Calculated properties

compound & symmetry & system & functional & result \\
\hline
Ca2 S4 Sn1 & Cmmm & at 600 K & r²SCAN+rVV10 & frequency at 50% cumulative lattice thermal conductivity for 100 nm grains 85 cm^-1; frequency at 90% cumulative lattice thermal conductivity for 100 nm grains 204 cm^-1 \\
K3O(NO2) & I4cm & - & r2SCAN & one-dimensional rms displacement of K atoms at 0 K 0.068 Å; one-dimensional rms displacement of N atoms at 0 K 0.083 Å; one-dimensional rms displacement of O atoms at 0 K 0.082 Å \\
CaMg2BiAs & P3m1 & - & r²SCAN+rVV10 & ω$_{max}$ 307 cm^-1; highest zone-center longitudinal optical phonon frequency 281 cm^-1; mean phonon frequency 163 cm^-1; Debye temperature θ$_D$ from the average phonon frequency 313 K; maximum phonon gap 0 cm^-1; phonon zero-point energy E$_{ZP}$ 30.3 meV/atom \\
As2 S1 Te2 & P-1 & p-type carriers & HSE06 + spin-orbit coupling & Seebeck coefficient at 600 K and a carrier concentration of 1e+18 cm⁻³ 571 μV K⁻¹; Seebeck coefficient at 600 K and a carrier concentration of 1e+19 cm⁻³ 389 μV K⁻¹; Seebeck coefficient at 600 K and a carrier concentration of 1e+20 cm⁻³ 200 μV K⁻¹; Seebeck coefficient at 600 K and a carrier concentration of 1e+21 cm⁻³ 66 μV K⁻¹ \\